First-principles data

free-standing (001) slab of polar orthorhombic (Pca21) ZrO₂ with 6 cation layers, polar axis c, 1×2 cell, with 2 × (OH⁻ added on the positive face and H⁺ added on the negative face), doped with 2 Sc for Zr and 1 O vacancy per 53 Å² cell, dopants in the outermost cation layer at the polarization's negative face; r2SCAN+rVV10 (remark: not checked against measurements); effective coordination number averaged over Sc sites 4.85; average nearest-neighbor bond length of Sc 2.063 Å; average q_Bader(Sc) 2.08 e; min. Sc–Sc pair distance 3.75 Å; min. V_O–Sc spacing 2.28 Å; average change in host bond vectors far from the dopant sites 0.01 Å
tetragonal titanium trialuminide (TiAl₃) (I4/mmm, no. 139), chromium diffusion via vacancies, starting from Cr on Al's site and a vacancy of Al, whose lowest pair has Cr moved to Ti's site; RPBE on r2SCAN geometries (remark: the same calculation in r2SCAN missed its lab check; an upper bound); activation energy for diffusion with a frozen-in vacancy concentration 0.72 eV
Ga₂O₃ in the amorphous phase, Ga atom (bonded to 4 O at 1.84 to 1.86 Å) (the lower in coupling of 2 such), defect-free, quenched sample 8; LAK on r2SCAN geometries (remark: such values missed their lab check; a learned potential made the glass); nuclear quadrupole coupling constant C_Q of ⁷¹Ga -21.9 MHz
InGaZnO₄ (R3m) doped with tungsten to 4.9×10²⁰ atoms/cm³ (4% of the indium sites), crystal with Ga and Zn in separate layers, periodic array of neutral dopants, at the undoped r2SCAN lattice, site symmetry 3m, no spin-orbit coupling; r2SCAN (remark: not checked against measurements; dopant states pin the Fermi level, so the carrier count is an estimate); doping-induced shift of the lowest majority-spin CBM sublevel -0.024 eV; fraction of the majority-spin conduction-band-edge spectral weight in the lowest of its split levels 90 %; dopant-induced energy shift of the second-lowest level arising from conduction-band-edge splitting in the majority-spin channel 0.321 eV; spectral weight of the second-lowest CBM-derived level (majority spin) 9 %